CdIrNiGa [F4̄3m, #216] was studied in PET-OMat-S (machine-learned potential), where its C11 equals 139.2 GPa, its C12 equals 165.6 GPa and its C44 equals 24.56 GPa. Si₃Sn [Fm3̄m, #225] was studied in r2SCAN (remark: doubtful: the cell is unstable against strain in DFT), where its C11 equals 43.19 GPa, its C12 equals 87.62 GPa and its C44 equals -36.08 GPa. Within SevenNet-l3i5 (machine-learned potential), Ba2IrAu [R3m] is found to have a C11 of 64.71 GPa, a C12 of 57.19 GPa, a C13 of 0.03 GPa, a C33 of 0.03 GPa and a C44 of -0.02 GPa. SrMg₂Hg₂ [I4/mmm, #139] was studied in PET-OMat-S (machine-learned potential), where its C11 equals 36.90 GPa, its C12 equals 38.96 GPa, its C13 equals 27.02 GPa, its C33 equals 67.03 GPa and its C44 equals 18.89 GPa. Within MEAM (force field), Ni₃Fe₄ [I4/mmm, #139] is found to have a C11 of 158.4 GPa, a C12 of 186.2 GPa, a C13 of 152.3 GPa, a C33 of 224.5 GPa and a C44 of 103.2 GPa. Ni₄AgCuAl₂ [R3̄m, #166] was studied in PET-OMat-S (machine-learned potential), where its C11 equals 249.8 GPa, its C12 equals 124.4 GPa, its C13 equals 104.7 GPa, its C33 equals 241.5 GPa and its C44 equals 27.26 GPa. ZnPd₂In [Fm3̄m, #225] was studied in SevenNet-l3i5 (machine-learned potential), where its C11 equals 110.8 GPa, its C12 equals 131.2 GPa and its C44 equals 16.88 GPa. Ca₂HgO₃ [P3̄m1, #164] was studied in r2SCAN (remark: doubtful: the cell is unstable against strain in DFT), where its C11 equals 183.7 GPa, its C12 equals 103.2 GPa, its C13 equals 82.47 GPa, its C33 equals 184.9 GPa and its C44 equals -48.68 GPa. Within PET-OMAD-S (machine-learned potential), Zn8Si [I4/mmm] is found to have a C11 of 97.21 GPa, a C12 of 126.8 GPa, a C13 of 78.56 GPa, a C33 of 143.9 GPa and a C44 of -7.51 GPa. Within r2SCAN, TiNb₂Pt₄Al [R3̄m, #166] (remark: doubtful: the cell is unstable against strain in DFT) is found to have a C11 of 296.9 GPa, a C12 of 230.9 GPa, a C13 of 124.0 GPa, a C33 of 328.0 GPa and a C44 of 26.91 GPa. Within MACE-MPA-0 (machine-learned potential), MgHf₂Pt₄Zn [R3̄m, #166] is found to have a C11 of 147.7 GPa, a C12 of 200.0 GPa, a C13 of 117.2 GPa, a C33 of 238.2 GPa and a C44 of -73.75 GPa. manganese(II) selenide (MnSe) [P6₃/mmc, #194] was studied in LDA (remark: not the ground state), where its C11 equals 106.0 GPa, its C12 equals 42.50 GPa, its C13 equals 30.74 GPa, its C33 equals 86.60 GPa, its C44 equals 45.89 GPa and its Poisson's ratio νH in the Hill approximation equals 0.228.